crystal  space group  case  method  remark  surface energy per unit area [J m-2]
Zr8Au  I4/mmm  (001) surface, 8.4 Å film  EAM (force field)  -  1.30
(001) WCr₂ surface  I4/mmm  4.4 Å thick film  SCAN+rVV10  doubtful: it includes the strain energy of another functional's geometry  3.06
(100) Cd₆SSe₅ surface  Cmmm  8.4 Å thick film  MS0  doubtful: it includes the strain energy of another functional's geometry  0.28
(112̄0) YZnAsO surface  R3̄m  7.8 Å thick film  SOGGA  doubtful: it includes the strain energy of another functional's geometry  0.89
(112̄0) In₃Ga₂As₂Sb₃ surface  R3m  4.4 Å thick film  SOGGA  doubtful: it includes the strain energy of another functional's geometry  0.43
Y3ScIn4  P4/mmm  (110) surface, 10.3 Å film  AM05  doubtful: it includes the strain energy of another functional's geometry  1.07
(100) CsGaBr₄ surface  Pnma  6.1 Å thick film  HSE06  -  0.03
MgCu2SiSe3Te  Cm  (010) surface, 16.3 Å film  LDA  doubtful: it includes the strain energy of another functional's geometry  0.74
(112̄0) CoNiCu₄ surface  P3m1  3.7 Å thick film  PET-OMat-S (machine-learned potential)  -  1.96
(101̄1) RuNi₂Cu₂ surface  R3̄m  8.8 Å thick film  PBEsol  -  2.48
(100) TiMo₈ surface  C2/m  18.0 Å thick film  PET-OMat-S (machine-learned potential)  -  3.04
Y3PtAl3Si2  P-62m  (10-10) surface, 5.9 Å film  PBEsol  -  1.41
(001) Ca₂RhF₈ surface  C2/m  12.7 Å thick film  PBEsol  -  0.42
(100) Ti₂Co₂Cu surface  P4/mbm  10.0 Å thick film  r²SCAN  -  2.37
Cd2Zn3S5  C2  (100) surface, 4.4 Å film  r²SCAN  -  0.79
(100) BaLaS₂F surface  P4/nmm  8.3 Å thick film  PET-MAD-S 1.6 (machine-learned potential)  -  0.72